Calculated properties

r2SCAN+rVV10 gives 1T-TiS2 monolayer, free-standing, with one top-side S point vacancy and one Zn atom (deposited from above, final relaxed position) (remark: this method missed its lab check) a height above the mid-plane of the sheet of 1.70 Å.